First-principles data

r2SCAN+rVV10 run on LaSb(100)/CaF2(111) (remark: this method failed a lab check: work of separation) finished: work of separation = 0.53 J/m²